compound; space group; case; theory; remark; result; experiment
BaSrCuO2Se; No. 139; -; DFT (r2SCAN); -; cell volume per atom 19.0 Å³ per atom; -
FrCs3Br4; No. 65; -0.75% biaxial strain in the (010) plane; DFT (r2SCAN); -; calculated lowest direct band-gap energy E_dir 4.781 eV; -
ordered Mg0.5Zn0.5O; No. 123; at 5 GPa; DD-r2SCANH; -; calculated band gap 4.74 eV; Mg0.5Zn0.5O (alloy): band gap = 4.5 eV (film)
Lu4NbV3Si4; No. 121; -; PBEsol+DMFT; -; "maximum long-time d-shell magnetic moment in the paramagnetic phase 0.296 μB; instantaneous d-shell moment (maximum over sites) 1.901 μB; mass enhancement factor 1.121"; -
W2O2I7Br; No. 1; -; hybrid DFT (HSE06); -; calculated band gap 0.29 eV; -
InSb3SeTe5; Pm; -; DFT (LDA); -; E_f -0.18 eV per atom; -
Ta2Nb2AsBi3; No. 25; -; hybrid DFT (HSE06); -; E_f 0.10 eV per atom; -
Nb4CuSn; No. 97; on the lattice of Nb4CuGa; DFT (r2SCAN); -; "mean nearest-neighbour distance 2.612 angstrom; ⟨d⟩ from the Sn site to its 10 NNs 2.668 angstrom"; -
AuCu4Sn3; Pmm2; -; PET-OMAD-S (machine-learned potential); -; E_f 0.00 eV per atom; -
CsRbKAt3; No. 12; -; DFT-PBEsol; -; E_f -1.46 eV per atom; -
SrAs3; No. 12; -; DFT (r2SCAN); -; average distance between As and its 2 nearest neighbours 2.431 angstrom; -
Ni6Ga4AlSn; No. 139; -; DFT (r2SCAN); -; minimum optical phonon frequency ω_min at the Γ point (imaginary modes negative) 61.09 cm⁻¹; -
Cs2TeN2; R-3m; -; DFT-PBEsol; -; "minimum optical phonon frequency ω_min at the Γ point (imaginary modes negative) 54.25 cm⁻¹; average high-frequency dielectric constant 5.195; directionally averaged long-wavelength refractive index 2.279"; -
BaAlSnH; No. 156; -; DFT (LDA); -; mh* (harmonic average over directions) 0.263 m₀; -
Li2H4O2BrI; No. 25; -1% uniaxial strain along [001]; DFT (LDA); -; cell volume per atom 12.8 Å³ per atom; -
YZrTe; No. 129; -; mBEEF; -; cell volume per atom 24.7 Å³ per atom; -
TiPSe; No. 71; -; DFT (r2SCAN); -; cell volume per atom 16.6 Å³ per atom; -
HfNbC2; No. 166; +3% biaxial strain in the (11-20) plane; PET-OMat-S (machine-learned potential); -; "elastic strain energy 33.66 meV atom⁻¹; average in-plane stress (σxx + σyy)/2 (tensile > 0) 14.52 GPa"; -
Sr2CdSb2; Cmc21; -0.5% uniaxial strain along [001]; AM05; -; "elastic strain energy 0.087 meV atom⁻¹; uniaxial stress σ (positive in tension) -0.112 GPa"; -
ZrNi2Cu3; No. 191; -; SOGGA; -; "density of electronic states g(E) within roughly 0.2 eV on either side of the Fermi level 0.568 states/eV per atom; direction-averaged Drude plasma frequency 4.228 eV; Drude ħω_p (ab-plane component) 3.422 eV; bare c-axis plasma frequency ωp,c 5.497 eV; ρ × λ (directional average) 12.16 10⁻¹⁶ Ω m²; bulk resistivity × MFP, basal plane 17.29 10⁻¹⁶ Ω m²"; -
CMn2; P-3m1; on the lattice of CV2; DFT-PBEsol; -; magnetic moment 1.35 μB per atom; -
In4P3As; P3m1; +1.6% uniaxial strain along [0001]; PET-MAD-S 1.6 (machine-learned potential); without LO-TO splitting; highest Γ-point phonon frequency 324 cm⁻¹; -
Ga2Al2BSb5; No. 160; -; DFT (r2SCAN); -; cell volume per atom 27.0 Å³ per atom; -
YZnGa; P63mc; at 4 GPa; DFT-PBEsol; -; cell volume per atom 18.5 Å³ per atom; -